Calculated properties

* Cd₄MgSeTe₄ (Cm), S atom occupying a Te lattice site (S_Te) (site 3 of 4), substituted fraction x = 1/12: MACE-MPA-0 (machine-learned potential) substitutional energy -0.64 eV
* Al₅Ga₃As₈ (Pm), Si atom occupying an Al lattice site (Si_Al) (site 2 of 5), substituted fraction x = 1/10: DFT (r2SCAN) substitutional energy 2.20 eV
* V₂Mo₂S₃Se₅ (P3m1), Fe atom occupying a vanadium lattice site (Fe_V) (next to 6 Se), substituted fraction x = 1/6: N12 (remark: doubtful: it includes the strain energy of another functional's geometry) substitutional energy 0.41 eV
* Sn₂FeNb₆ (P31m), As atom occupying a Sn lattice site (As_Sn), substituted fraction x = 1/6: PET-OMAD-S (machine-learned potential) substitutional energy -1.20 eV